Simulation summary

compound; symmetry; case; method; remark; result
CoAs2; Pnnm; r2SCAN structure, axes c < a < b; HSE06 + Boltzmann transport with a constant mean free path; "the same calculation in r2SCAN missed its lab check; so anisotropic that a polycrystal's value can lie far from the mean"; "Hall carrier density at 295 K from the absolute value of the average Hall coefficient 8.95 ×10²² cm⁻³; ratio of Hall mobility to mean free path (in nm) at 295 K 0.287 cm²/(V s)"
bare Ru(0001); -; "S atom (in F3S; bonded to 3 F, and to Ru of the surface) of reacted SF6 (split into F3S (on Ru) and 3 × F (on Ru)), coverage 0.99 per nm²"; RPBE ΔSCF on r²SCAN+rVV10 geometries; "not checked against measurements; other products may be lower"; S 2p3/2 binding energy shift relative to S bonded to 6 F in gas-phase SF6, with the work function of the adsorbate-free surface added -7.70 eV
dissociative electron capture by gaseous OsO3 to give OsO2 + O⁻; -; -; ωB97M-V//ωB97X-D3(BJ); not checked against measurements; 0 K thermochemical threshold energy 4.51 eV
structurally rearranged, initially clean (001) face of monoclinic HfO2 that has adsorbed 11.4 HBr molecules per square nanometer; -; periodic surface cell, 1.05 nm² in area; r²SCAN+rVV10; a rebuilt layer, which a real surface needn't reach; "mean q_Bader(Hf) before modification, lifted surface Hf bonded to 5 added Br atoms 2.64 e; final mean Bader charge on lifted surface Hf with 5 bonds to added Br 2.27 e"
non-crystalline In-Ga oxide of metal composition In:Ga = 3:1; -; "O atom (bonded to 2 In and 1 Ga; 2.78 Å from the defect) at an O vacancy (charge +2; the missing O was bonded to 4 In; nearest metals In at 2.3 Å, In at 2.3 Å, In at 2.5 Å, In at 3.0 Å and In at 3.2 Å)"; LAK on r²SCAN geometries; "such values missed their lab check; a learned potential made the glass; includes a lasting rearrangement of the glass"; ¹⁷O quadrupolar coupling constant C_Q 5.05 MHz
non-crystalline Si3N4 with 4.3 surface NH2 and 4.3 surface NH per square nanometer; -; "reaction [C11H19O2]* + MoCl5 → Cl* + [C11H19O2]MoCl4 at a full inhibitor layer of 2,2,6,6-tetramethyl-3,5-heptanedione (enol) (bound by Hthd + NH2* → C11H19O2* + NH3; 1.7 per nm²), less one molecule per cell,, 1.16 nm² of surface per supercell"; r²SCAN+rVV10; "not checked against measurements; its edge-sharing tetrahedra may be unusually reactive; one patch of a glass that a learned potential made; the reference layer relaxed to a lower form; the slab has a lower form"; E(separated products) − E(separated reactants) -0.78 eV
the gas-phase reaction HN(CH3)2 + cyclo[OSiH2OSiH2OSiH2OSiH2] → CH3N(CH3)SiH2OSiH2OSiH2OSiH2OH; -; "second reactant: a molecular model of a siloxane ring of four Si; surface modeled: silica"; PBE0-D3(BJ)//ωB97X-D3(BJ); not checked against measurements; enthalpy of reaction at 298 K 22.9 kJ/mol
4H-SiC; -; B in an interstitial position, 4H polytype, charge +3, atom: B with 4 C at 1.74 Å and 6 Si at 2.30 to 2.31 Å, part of the defect; PBEsol ΔSCF on r²SCAN geometries; such values missed their lab check, which had only other elements; B 1s binding energy minus that of boron substituting for silicon in charge state -1 4.53 eV
formation of [Ga(C2H4NO2)(H2O)4]²⁺ and 2 H2O from [Ga(H2O)6]³⁺ and C2H4NO2⁻ in aqueous solution; -; ligand, in any protonation state: acetohydroxamate; ωB97M-V/SMD//B3LYP-D4 with 12 explicit outer waters plus a DLPNO-CCSD(T) correction found without them; "the same calculation in ωB97M-V/SMD missed its lab check; the method's mean absolute error on like measurements is 2.3 log units"; log10 of the association constant at 25 °C 13.8
single gas-phase pair of neutral Be and Lu atoms; -; lowest state found, V(r)/(Z_1Z_2e²/4πε_0r); scalar-relativistic r²SCAN; not checked against measurements; "screening function at an interatomic distance of 1.6 Å 0.00162; screening function at an interatomic distance of 1.8 Å 0.000809; screening function at an interatomic distance of 2 Å 0.000175; screening function at an interatomic distance of 2.2 Å -0.000185; screening function at an interatomic distance of 2.4 Å -0.000370"
reaction Ta(N(CH3)2)* + H* → Ta* + HN(CH3)2* on Si-terminated TaSi2(10-12); -; -; r²SCAN+rVV10//rev-vdW-DF2; "the same calculation in rev-vdW-DF2 missed its lab check; the saddle is only one stage's, and another may be higher; DFT didn't follow the whole path"; barrier height from the separately adsorbed reactants 2.11 eV
AlN; -; C–H defect pair (C_N–H_i), ground-state configuration in each charge state; DFT-r2SCAN; "the pair may not be bound; not checked against measurements"; "minimum eigenvalue of the elastic dipole tensor P(q = -2), electron chemical potential at the VBM (positive for a defect that expands the host) 1.7 eV; intermediate principal double-force moment of the defect (elastic dipole, positive = expansive), charge -2, Fermi level at the top of the valence band 16.9 eV; P1 in the -2 charge state for EF = Ev (elastic dipole principal values ordered P1 ≥ P2 ≥ P3, positive for dilatation of the crystal) 17.3 eV"